First-principles data

DFT-PBEsol gives a neutral Ca-on-Bi antisite in Ca5Si2Bi (Fmmm, no. 69) (32-atom cell, from the pure elements) a formation energy of 4.2 eV.
DFT (LDA) gives the neutral S self-interstitial in γ-CaSO4 (P6_422, no. 181) (54-atom cell, from the pure elements) (remark: doubtful: it includes the strain energy of another functional's geometry) a formation energy of 2.1 eV.
DFT-HSE06 predicts that a neutral Nb-on-Ir antisite in Ta2NbIr (P42/mmc) (32-atom cell, from the pure elements) (remark: doubtful: it includes the strain energy of another functional's geometry) has a formation energy of 2.4 eV.
r²SCAN+D3(BJ) predicts that a neutral Hf-on-Te antisite (site 4 of 4) in Hf3TiSe4Te4 (P3m1) (36-atom cell, from the pure elements) has a formation energy of 3.7 eV.
DFT-PBEsol predicts that a neutral Al-on-Ga antisite (site 2 of 3) in Ga6AlAs7 (C2) (56-atom cell, from the pure elements) has a formation energy of -0.2 eV.
DFT-PBEsol gives a neutral vacant Cu site in Pt-Cu compound PtCu3 (Pm-3m, no. 221) (32-atom cell, Cu-rich) a formation energy of 1.5 eV.
TM predicts that a neutral S-on-Te antisite (site 5 of 5) in Hg4Cd2STe5 (P3m1, no. 156) (36-atom cell, from the pure elements) (remark: doubtful: it includes the strain energy of another functional's geometry) has a formation energy of 0.1 eV.
MACE-MPA-0 (machine-learned potential) gives a neutral O vacancy (site 4 of 4) in CdSn3O4 (P21/m) (32-atom cell, from the pure elements) (remark: doubtful: it includes the strain energy of another functional's geometry) a formation energy of 3.7 eV.
r²SCAN+rVV10 gives a neutral vacant Sn site in Zn2SnAs3 (zinc tin arsenide) (Cc, no. 9) (36-atom cell, from the pure elements) (remark: doubtful: it includes the strain energy of another functional's geometry) a formation energy of 1.5 eV.
DFT-HSE06 gives a neutral vacant Te site in PtGeTe (P2_13, no. 198) (24-atom cell, from the pure elements) (remark: doubtful: it includes the strain energy of another functional's geometry) a formation energy of 2.5 eV.
PET-OMat-S+D3(BJ) (machine-learned potential) predicts that a neutral vacant Pb site (3-fold site) in PbZnS2 (lead zinc sulfide) (P3m1, no. 156) (32-atom cell, from the pure elements) has a formation energy of 3.1 eV.
DFT-PBEsol predicts that a neutral vacant Ga site (14-fold site) in Y-Pd-Ga compound YPd4Ga8 (C2/m, no. 12) (26-atom cell, from the pure elements) has a formation energy of 1.2 eV.
PET-OMat-S (machine-learned potential) predicts that a neutral Y-on-Al antisite in Y-Cu-Ga-Al compound Y3CuGa2Al3 (P31m, no. 157) (27-atom cell, from the pure elements) has a formation energy of 1.6 eV.
DFT-PBEsol predicts that a neutral vanadium-on-Ru antisite in V-Mo-Ru compound V2MoRu (P4/mmm, no. 123) (32-atom cell, from the pure elements) has a formation energy of 0.3 eV.
DFT-PBEsol gives a neutral H interstitial in WTiSn2S8 (C2/m) (24-atom cell, from the pure elements) a formation energy of 2.1 eV.
DFT-r2SCAN predicts that a neutral interstitial Li atom in AgS2 (silver sulfide) (P2/c, no. 13) (24-atom cell, S-rich) has a formation energy of -1.8 eV.
r²SCAN+D3(BJ)-ATM+SOC predicts that the neutral Zn self-interstitial in Sr-Au-Zn compound SrAu10Zn2 (P-1, no. 2) (26-atom cell, from the pure elements) (remark: doubtful: it includes the strain energy of another functional's geometry) has a formation energy of 0.3 eV.
MS-PBEl gives a neutral Pd-on-Hf antisite in HfPd3 (Pm-3m) (32-atom cell, Hf-rich) (remark: doubtful: it includes the strain energy of another functional's geometry) a formation energy of 4.3 eV.
PET-OMat-S (machine-learned potential) gives a neutral interstitial H atom in Rb2NaScBr6 (rubidium sodium scandium bromide) (I4/m, no. 87) (30-atom cell, from the pure elements) a formation energy of 2.3 eV.
SevenNet-0+D3(BJ) (machine-learned potential) gives a neutral S vacancy (site 4 of 7) in Mo4S7Te (Cm) (24-atom cell, from the pure elements) a formation energy of 3.2 eV.
r²SCAN+rVV10 gives a neutral vacant Bi site in CuSnBiSe3 (copper tin bismuth selenide) (P2_1/m, no. 11) (24-atom cell, from the pure elements) a formation energy of 1.1 eV.
vdW-DF2 predicts that a neutral vacant Ba site in BaSb2P (C2/m, no. 12) (32-atom cell, from the pure elements) (remark: doubtful: it includes the strain energy of another functional's geometry) has a formation energy of 3.3 eV.
DFT-HSE06 predicts that a neutral Al-on-Si antisite in PtAl4Si (platinum aluminum silicide) (R-3m, no. 166) (24-atom cell, from the pure elements) (remark: doubtful: it includes the strain energy of another functional's geometry) has a formation energy of 0.3 eV.
DFT-PBEsol predicts that a neutral In-on-Bi antisite in InBiO4 (indium bismuth oxide) (P2/c, no. 13) (24-atom cell, from the pure elements) has a formation energy of 1.6 eV.
r²SCAN+D3(BJ)-ATM predicts that a neutral vacant S site (site 2 of 4) in WMo2S6 (tungsten molybdenum sulfide) (Cm, no. 8) (36-atom cell, from the pure elements) (remark: doubtful: it includes the strain energy of another functional's geometry) has a formation energy of 3.2 eV.
r²SCAN+rVV10 gives a neutral vacant Zn site (site 1 of 2) in Mn-Ni-Zn compound MnNiZn6 (P4/mmm, no. 123) (32-atom cell, from the pure elements) a formation energy of 1.1 eV.
DFT-HSE06 predicts that a neutral Rh-on-Si antisite in Ti2Rh5Si (titanium rhodium silicide) (Pbam, no. 55) (32-atom cell, from the pure elements) (remark: doubtful: it includes the strain energy of another functional's geometry) has a formation energy of 3.5 eV.
vdW-DF3-opt1 predicts that a neutral vacant Na site in NaInP (sodium indium phosphide) (C2/m, no. 12) (36-atom cell, from the pure elements) (remark: doubtful: it includes the strain energy of another functional's geometry) has a formation energy of 1.5 eV.
PET-OMat-S (machine-learned potential) gives the neutral Cu self-interstitial in Ca-Cu-Al compound CaCuAl (I4/mmm, no. 139) (30-atom cell, from the pure elements) a formation energy of 0.5 eV.
r²SCAN+rVV10 predicts that a neutral vacant Cs site in Zn2CsBO3Cl2 (R32, no. 155) (36-atom cell, from the pure elements) (remark: doubtful: it includes the strain energy of another functional's geometry) has a formation energy of 5.9 eV.
DFT-PBEsol gives a neutral Pd vacancy (next to 2 Pd and 10 Pt) in Pt4Pd3 (Immm) (35-atom cell, Pd-rich) a formation energy of 1.2 eV.
PET-MAD-S 1.6 (machine-learned potential) gives a neutral vacant Sc site (next to 8 In and 4 Sc) in Sc-In-Al compound Sc3In2Al (P4/mmm, no. 123) (24-atom cell, from the pure elements) a formation energy of 1.5 eV.